Within transition-state theory on r2SCAN+rVV10, the reaction Ru(EtCp)2 → Ru(EtCp)* + EtCp* (Ru(EtCp)2 = bis(ethylcyclopentadienyl)ruthenium) at a full inhibitor layer of butanal (bound by butanal → C4H7O* + ½ H2; 6.1 per nm²), less one molecule per cell, on bare Co(0001) (1.47 nm² cell, gas at 10 Pa) (remark: not checked against measurements; from a constrained structure, not a true saddle; the inhibitors move aside, over an unknown barrier; the reference layer relaxed to a lower form; with estimated vibrations) is found to have a log10(k/s⁻¹) from the adsorbed state at 250 °C of -60.3.
Within transition-state theory on optB88-vdW//r2SCAN+rVV10, the reaction [C5H7O2]* + Mo(CO)6 → [C5H7O2]Mo(CO)5* + CO at a full inhibitor layer of acetylacetone (enol) (bound by Hacac → C5H7O2* + ½ H2; 3.4 per nm²) on bare TiN(100) surface (1.78 nm² cell, gas at 10 Pa) (remark: not checked against measurements; from a constrained structure, not a true saddle; its electronic state is in doubt; with estimated vibrations) is found to have a log10(k/s⁻¹) from the adsorbed state at 250 °C of -29.2.
The reaction O-H* + Hf(NMe2)4 → O-Hf(NMe2)3* + HNMe2 (Hf(NMe2)4 = tetrakis(dimethylamido)hafnium) at a full inhibitor layer of (dimethylamino)trimethylsilane (bound by SiMe3(NMe2) + H* → SiC3H9* + C2H7N; 3.1 per nm²) on hydroxylated (-111) surface of monoclinic HfO2 with terminal and bridging OH coverages of 2.3 and 2.3 nm⁻², respectively (1.31 nm² cell, gas at 10 Pa) was studied in transition-state theory on HSE06-D3(BJ)//r2SCAN+rVV10 (remark: not checked against measurements; from a constrained structure, not a true saddle; with estimated vibrations), where its log10(k/s⁻¹) from the adsorbed state at 250 °C equals -37.0.
The reaction MoF6 → MoF5* + F* at a full inhibitor layer of ethanol (bound by EtOH + OH* → C2H5O* + H2O; 5.4 per nm²), less one molecule per cell, on amorphous Al2O3 with 7.2 OH/nm² (1.11 nm² cell, gas at 10 Pa) was studied in transition-state theory on HSE06-D3(BJ)//r2SCAN+rVV10 (remark: not checked against measurements; one patch of a glass that a learned potential made; the inhibitors move aside, over an unknown barrier; the slab has a lower form; with estimated vibrations), where its log10(k/s⁻¹) from the adsorbed state at 400 °C equals 2.6.
Within transition-state theory on rev-vdW-DF2//r2SCAN+rVV10, the reaction O-H* + HfCl4 → O-HfCl3* + HCl at a full inhibitor layer of (dimethylamino)trimethylsilane (bound by SiMe3(NMe2) + H* → SiC3H9* + C2H7N; 3.0 per nm²) on monoclinic ZrO2(-111), hydroxylated (4.5 bridging OH per nm²) (1.33 nm² cell, gas at 10 Pa) (remark: not checked against measurements; from a constrained structure, not a true saddle; the top may be a constrained point on the way into the layer; with estimated vibrations) is found to have a log10(k/s⁻¹) from the adsorbed state at 250 °C of -4.9.
The reaction O-[C3H9Si]* + ZrCp(NMe2)3 → O-Zr(C5H5)(NMe2)2* + [C3H9Si]NMe2 (ZrCp(NMe2)3 = (cyclopentadienyl)tris(dimethylamido)zirconium) at a full inhibitor layer of (dimethylamino)trimethylsilane (bound by SiMe3(NMe2) + H* → SiC3H9* + C2H7N; 2.8 per nm²), less one molecule per cell, on amorphous SiO2 with 4.1 OH/nm² (1.45 nm² cell, gas at 10 Pa) was studied in transition-state theory on optB88-vdW//r2SCAN+rVV10 (remark: not checked against measurements; a higher saddle may lie on the way; from a constrained structure, not a true saddle; one patch of a glass that a learned potential made; the slab has a lower form; with estimated vibrations), where its log10(k/s⁻¹) from the adsorbed state at 250 °C equals -15.7.
Within transition-state theory on rev-vdW-DF2//r2SCAN+rVV10, the reaction Ru(tmm)(CO)3 → Ru(tmm)(CO)2* + CO* (Ru(tmm)(CO)3 = tricarbonyl(trimethylenemethane)ruthenium) at a full inhibitor layer of trichloro(propyl)silane (bound by Si(nPr)Cl3 → SiC3H7Cl2* + Cl*; 2.0 per nm²) on bare copper(111) (1.48 nm² cell, gas at 10 Pa) (remark: not checked against measurements; a spectator ligand has slipped on or left its metal; the inhibitors move aside, over an unknown barrier; with estimated vibrations) is found to have a log10(k/s⁻¹) from the adsorbed state at 250 °C of -7.5, a log10(k_rev/s⁻¹) at 250 °C of 11.9 and a log10 of the forward rate per site in s⁻¹ at 250 °C, ignoring the reverse reaction of -17.4.
The reaction Hf(MeCp)2Me(OMe) → C14H19HfO* + H* (by C-H scission; Hf(MeCp)2Me(OMe) = methoxo(methyl)bis(methylcyclopentadienyl)hafnium) on bare platinum(111) (1.07 nm² cell, gas at 10 Pa) was studied in transition-state theory on rev-vdW-DF2//r2SCAN+rVV10 (remark: this method missed its lab check on sticking probabilities; its electronic state is in doubt; with estimated vibrations), where its log10(k/s⁻¹) from the adsorbed state at 250 °C equals 4.9.
The reaction C5H13O3Si* + H2O → C5H14O3Si + OH* at a full inhibitor layer of trimethoxy(propyl)silane (bound by Si(nPr)(OMe)3 + H* → SiC5H13O2* + CH4O; 2.0 per nm²) on amorphous WO3 with 4.1 × 10¹⁴ OH/cm² (model of W native oxide) (1.46 nm² cell, gas at 10 Pa) was studied in transition-state theory on ωB97M-V//r2SCAN+rVV10 (remark: r2SCAN+rVV10 missed its lab check on layers' densities and losses; a higher saddle may lie on the way; one patch of a glass that a learned potential made; with estimated vibrations), where its log10(k/s⁻¹) from the adsorbed state at 250 °C equals -4.1.
Within transition-state theory on rev-vdW-DF2//r2SCAN+rVV10, the reaction [C6H4FN]H* + Ru(EtCp)2 → [C6H4FN]Ru(EtCp)* + EtCpH (Ru(EtCp)2 = bis(ethylcyclopentadienyl)ruthenium) at a full inhibitor layer of FC6H4NH2 (bound by FC6H4NH2 → C6H5NF* + ½ H2; 2.5 per nm²), less one molecule per cell, on bare Ru(0001) (1.57 nm² cell, gas at 10 Pa) (remark: not checked against measurements; with estimated vibrations) is found to have a log10(k/s⁻¹) from the adsorbed state at 250 °C of -10.2.
The reaction MoOF3* + H2 → MoHF3(OH)* on disordered RuO2 layer on Ru(0001), with 3.8 OH per nm² (a model of ruthenium's native oxide), carrying the product of O-H* + MoOF4 → O-MoOF3* + HF (1.57 nm² cell, gas at 10 Pa) was studied in transition-state theory on rev-vdW-DF2//r2SCAN+rVV10 (remark: not checked against measurements; its electronic state is in doubt; one patch of a glass that a learned potential made; with estimated vibrations), where its log10(k/s⁻¹) from the adsorbed state at 250 °C equals -7.9.
Within transition-state theory on rev-vdW-DF2//r2SCAN+rVV10, the reaction Mo(NtBu)2(NMe2)2 → Mo(NtBu)(NMe2)2* + NtBu* (Mo(NtBu)2(NMe2)2 = bis(tert-butylimido)bis(dimethylamido)molybdenum) at a full inhibitor layer of butanethiol (bound by BuSH → C4H9S* + ½ H2; 6.1 per nm²) on bare W(110) (1.48 nm² cell, gas at 10 Pa) (remark: not checked against measurements; a surface atom is drawn up, over an unknown barrier; from a constrained structure, not a true saddle; the top may be a constrained point on the way into the layer; with estimated vibrations) is found to have a log10(k/s⁻¹) from the adsorbed state at 250 °C of -79.9.
The reaction BuSH → SH* + C4H9* (BuSH = butanethiol) on pristine cubic TaN(100), distorted (1.54 nm² cell, gas at 10 Pa) was studied in transition-state theory on optB88-vdW//r2SCAN+rVV10 (remark: r2SCAN+rVV10 missed its lab check on sticking probabilities; a structure isn't fully relaxed; its electronic state is in doubt; the ideal slab's distortion is peculiar to this cell; with estimated vibrations), where its log10(k/s⁻¹) from the adsorbed state at 250 °C equals 5.4.
The reaction MoCl5 → MoCl4* + Cl* at a full inhibitor layer of acetic acid (bound by AcOH + OH* → C2H3O2* + H2O; 4.1 per nm²), less one molecule per cell, on Mo native oxide, modeled as a-MoO3 with 4.1 OH/nm² (1.46 nm² cell, gas at 10 Pa) was studied in transition-state theory on HSE06-D3(BJ)//r2SCAN+rVV10 (remark: not checked against measurements; from a constrained structure, not a true saddle; its electronic state is in doubt; may be too low, as electrons probably enter the slab's coarsely sampled conduction band; one patch of a glass that a learned potential made; the reference layer relaxed to a lower form; with estimated vibrations), where its log10(k/s⁻¹) from the adsorbed state at 400 °C equals 10.1.
The reaction Ru(tmm)(CO)3 → Ru(tmm)(CO)2* + CO* (Ru(tmm)(CO)3 = tricarbonyl(trimethylenemethane)ruthenium) on bare tetragonal W2N(001), of the β-Mo2N type (1.46 nm² cell, gas at 10 Pa) was studied in transition-state theory on rev-vdW-DF2//r2SCAN+rVV10 (remark: this method missed its lab check on sticking probabilities; an unconfirmed saddle; its electronic state is in doubt; the adsorbed molecule has a nearly broken bond; the saddle may be that of another motion; the slab has a lower form; with estimated vibrations), where its log10(k/s⁻¹) from the adsorbed state at 250 °C equals 6.4.
Within transition-state theory on rev-vdW-DF2//r2SCAN+rVV10, the reaction MoCl5 → MoCl4* + Cl* at a full inhibitor layer of butyltrihydroxysilane (bound by Si(nBu)(OH)3 → SiC4H11O3* + ½ H2; 5.2 per nm²) on bare molybdenum(110) (1.54 nm² cell, gas at 10 Pa) (remark: not checked against measurements; each molecule is taken to wait as the bound ion; from a constrained structure, not a true saddle; includes a rearrangement of the surface; the adsorbed precursor is ionized, so this holds only at about one per cell; the inhibitors move aside, over an unknown barrier; the reference layer relaxed to a lower form; the top may be a constrained point on the way into the layer; with estimated vibrations) is found to have a log10(k/s⁻¹) from the adsorbed state at 400 °C of -14.7.